DFT results

| Formula | Space group | System | Theory | Result |
|---|---|---|---|---|
| brezinaite (Cr₃S₄) | - | (001) surface plane, 5.4 Å film | PW91 | electronic DOS in a window of about ±0.2 eV centered on the Fermi energy 0.737 states/eV per atom; spin polarization P close to the Fermi level 34.67 %; maximum local spin moment 2.705 μ_B |
| orthorhombic HfTiSi₄(010) slab | Amm2 | 7.2 Å film | GGA-PBEsol | electronic DOS in a window of about ±0.2 eV centered on the Fermi energy 0.660 states/eV per atom |